## Tl2TcCl4F2 (C2/m)
r2SCAN+rVV10 results
sizes of spin moments (with spin-orbit coupling, Tc): 1.62 μB

## BiCrPaO6 (P-31c)
r2SCAN results
sizes of spin moments (with spin-orbit coupling, Cr): 1.65 μB

## KCoIrSe3 (P21/m)
r2SCAN results
sizes of spin moments (with spin-orbit coupling, Co): 2.14 μB

## BaPuF6 (Fm-3m)
r2SCAN results
sizes of spin moments (with spin-orbit coupling, Pu): 3.40 μB
net spin moment (with spin-orbit coupling): 3.85 μB per formula unit

## cubic pyrochlore Ca2Os2O7
r2SCAN results
sizes of spin moments (with spin-orbit coupling, Os): 1.04 μB

## TaMn2Fe5 (I4/mmm)
r2SCAN results
sizes of spin moments (with spin-orbit coupling, Ta): 0.49 μB
sizes of spin moments (with spin-orbit coupling, Mn): 3.43 μB

## K2Pd2UTe4 (C2/m)
r2SCAN+rVV10 results
sizes of spin moments (with spin-orbit coupling, U): 1.82 μB
net spin moment (with spin-orbit coupling): 0.02 μB per formula unit

## FeCo2Pt5 (Pbam)
r2SCAN results
sizes of spin moments (with spin-orbit coupling, Fe): 3.38 μB
sizes of spin moments (with spin-orbit coupling, Co): 2.20 μB
sizes of spin moments (with spin-orbit coupling, Pt): 0.34 μB
net spin moment (with spin-orbit coupling): 9.09 μB per formula unit

## TlFeP3O9 (P1)
r2SCAN+U results
sizes of spin moments (with spin-orbit coupling, Fe): 3.51 μB

## Ba2MnTaO6 (I4/mmm)
r2SCAN+U results
sizes of spin moments (with spin-orbit coupling, Mn): 3.34 μB

## KAg2CeI6 (R-3)
r2SCAN+U results
sizes of spin moments (with spin-orbit coupling, Ce): 1.02 μB
net spin moment (with spin-orbit coupling): 0.99 μB per formula unit

## Ni4Pt4Cu (I4/mmm)
r2SCAN results
sizes of spin moments (with spin-orbit coupling, Ni): 0.93 μB
sizes of spin moments (with spin-orbit coupling, Pt): 0.34 μB
net spin moment (with spin-orbit coupling): 4.84 μB per formula unit

## CaEu2Ag3Pb3 (P-6m2)
r2SCAN results
sizes of spin moments (with spin-orbit coupling, Eu): 6.82 μB

## CuTa2O6 (Imm2)
r2SCAN results
sizes of spin moments (with spin-orbit coupling, Cu): 0.66 μB

## Zn2VWO6 (P21/c)
r2SCAN+U results
sizes of spin moments (with spin-orbit coupling, V): 1.54 μB
sizes of spin moments (with spin-orbit coupling, W): 0.42 μB

## TlNiP3O9 (R3)
r2SCAN+U results
sizes of spin moments (with spin-orbit coupling, Ni): 1.75 μB
net spin moment (with spin-orbit coupling): 2.00 μB per formula unit

## Fr3FeH6 (Fm-3m)
r2SCAN results
sizes of spin moments (with spin-orbit coupling, Fe): 0.88 μB
net spin moment (with spin-orbit coupling): 1.00 μB per formula unit

## MgNiSnO4 (Imma)
r2SCAN+U results
sizes of spin moments (with spin-orbit coupling, Ni): 1.70 μB

## Fr2NaPuI6 (Fm-3m)
r2SCAN+rVV10 results
sizes of spin moments (with spin-orbit coupling, Pu): 4.73 μB

## RbMnAtO6 (P312)
r2SCAN results
sizes of spin moments (with spin-orbit coupling, Mn): 2.41 μB

## TlPb2NpO8 (Cmmm)
r2SCAN results
sizes of spin moments (with spin-orbit coupling, Np): 1.02 μB
net spin moment (with spin-orbit coupling): 1.17 μB per formula unit

## KLaUS4 (Imma)
r2SCAN+rVV10 results
sizes of spin moments (with spin-orbit coupling, U): 1.80 μB

## Hf2FeCoRh2Al2 (P-4m2)
r2SCAN results
sizes of spin moments (with spin-orbit coupling, Co): 1.34 μB

## Ti2Te3 (C2/m)
r2SCAN results
sizes of spin moments (with spin-orbit coupling, Ti): 0.91 μB
net spin moment (with spin-orbit coupling): 1.98 μB per formula unit